Calculated properties

1. KBa₂IO₆ (P2₁/c): DFT (r2SCAN) E_form -1.94 eV per atom
2. HfN (P63/mmc): DFT (r2SCAN) E_form -1.77 eV per atom [measured: HfN (B1, Fm-3m): formation enthalpy = -88.2 kcal/mol (298 K)]
3. ZnAl4TcS8 (R-3m): r2SCAN+rVV10 E_form -1.08 eV per atom
4. KSnCl3 (Pnma): r2SCAN+rVV10 E_form -1.64 eV per atom
5. cesium hexafluoroarsenate (R3̄m): r2SCAN+rVV10 E_form -2.70 eV per atom
6. tungsten dibromide dioxide (Fmm2): r2SCAN+rVV10 E_form -1.56 eV per atom [measured: WO2Br2 (phase not stated): formation enthalpy = -170.3 kcal/mol (298 K)]
7. LaWN3 (R-3c), no spin: DFT-PBE E_form -0.97 eV per atom
8. CoThTe₃ (Cmcm): DFT (r2SCAN) E_form -0.83 eV per atom
9. SrMgCoIn₄ (P4/mmm): DFT (r2SCAN) E_form -0.17 eV per atom
10. LaC₆ (R3̄m): DFT (r2SCAN) E_form -0.14 eV per atom
11. Cs₅GdTe₄ (I4̄): DFT-PBE E_form -1.14 eV per atom
12. C₂N₂S₂ClF₃ (P1̄): r2SCAN+D4 E_form -0.60 eV per atom